Compound, Space group, System, Functional, Remark, Result
I-Cu₂WS₄, -, -, r2SCAN+rVV10, -, density 4.96 g/cm³; energy above competing phases 39 meV/atom; cohesive energy 4.66 eV/atom
ordered Cd₀.₂₅Zn₀.₇₅Se, No. 215, -, "PBEsol, with HSE06's band energies", -, "momentum relaxation time of holes 26 fs; hole mobility from full matrix elements, along the best axis 60 cm²/(V s); size of the Seebeck coefficient with 10¹⁸ holes per cm³, by that model 470 μV/K; holes' density-of-states mass on HSE06's bands 1.12 mₑ; weighted electron mobility, the mobility times the density-of-states mass to the power 3/2 36 cm²/(V s); weighted hole mobility, the mobility times the density-of-states mass to the power 3/2 72 cm²/(V s)"
SnV₂O₆, No. 136, "temperature: 300, grain: 20", Boltzmann equation in r2SCAN, without scattering by spins, mean lattice thermal conductivity at 300 K by the Boltzmann equation in r2SCAN 6.25 W/(m K); lattice thermal conductivity in its worst direction at 300 K by the Boltzmann equation in r2SCAN 6.00 W/(m K); ratio of the best direction's lattice thermal conductivity to the worst's at 300 K by the Boltzmann equation in r2SCAN 1.06; mean lattice thermal conductivity in r2SCAN at 300 K in grains of 20 nm 3.74 W/(m K)
Ca₂Ga₂SeS₄, No. 164, -, r2SCAN+rVV10, -, lattice thermal conductivity in its best direction at 300 K by the Boltzmann equation in r2SCAN 10.64 W/(m K)
Ta2Cr2C3, R-3m, -, "r2SCAN, from the optical spectrum", -, plasma energy of the free electrons 1.87 eV
chalcopyrite ZnSnAs₂, No. 122, -, DFT-r2SCAN, -, magnetic moment 0.00 μB per atom
Ag2CdSnTe4, I-42m, -, "G0W0@r2SCAN, with spin-orbit coupling where it matters, averaged at 300 K, over all directions", -, mean hole mass by G0W0 0.444 mₑ
Zn₂SnO₄, No. 91, "temperature: 600, carriers: holes, doping: 19", r2SCAN's bands with HSE06's correction to the gap (with spin-orbit coupling), -, calculated band gap with spin-orbit coupling 3.30 eV
GaGeO₃, No. 162, temperature: 600, DFT-HSE06, -, lattice thermal conductivity along c at 600 K by the Boltzmann equation in HSE06 8.80 W/(m K)
Sc₃S₄, No. 12, -, r2SCAN+rVV10, -, shear modulus 59 GPa; Young's modulus 145 GPa
MgTi₃N, No. 221, -, r2SCAN with the coupling to phonons, -, "Sommerfeld coefficient γ in r2SCAN, with any correction for spin-orbit coupling 9.22 mJ/(mol K²)"
SrPd4Si2, P42/mnm, (201) surface, DFT-r2SCAN, -, work function 3.60 eV